AlInGa2O6 (space group #164) / DFT (PBEsol) / me*: 0.24 m_0
Ge3Hf3N8 (space group P-6), -3% biaxial strain in the (0001) plane, other dimensions held / DFT (PBE) / me*: 0.33 m_0